ZrGeO4 (No. 18) by GGA-PBE → mass per unit volume 5.664 g/cc, nearest-neighbor distance averaged over all atoms 1.937 Å, lattice parameter along the a axis 4.736 Å, b-axis length 5.080 Å, lattice constant c 5.553 Å, mean bond length between the Zr site and its 6 nearest neighbours 2.108 Å
Pd2PtTiGe2 (No. 10) by GGA-PBE → mass per unit volume 10.60 g/cc, nearest-neighbor distance averaged over all atoms 2.646 Å, lattice parameter along the a axis 5.912 Å, b-axis length 4.035 Å, lattice constant c 8.416 Å, ∠(a, c) of the conventional cell 110.3 degrees